Calculated properties

GaAs, substitutional titanium impurity at the gallium site, charge 0, spin 1/2, about D2d symmetry, nucleus: As with 3 Ga at 2.45 to 2.46 Å and 1 Ti at 2.51 Å, 2.51 Å from the atom with the most spin, mean of 4 alike by HSE06 (remark: the isotropic part lacks core polarization; in a test radical the isotropic part was over 25% off the all-electron value) -> ⁷⁵As principal hyperfine coupling constant of smallest magnitude -40.8 MHz, ⁷⁵As hyperfine principal component A_2 (ordered by magnitude) -43.8 MHz, largest-magnitude principal value of the ⁷⁵As hyperfine tensor -57.8 MHz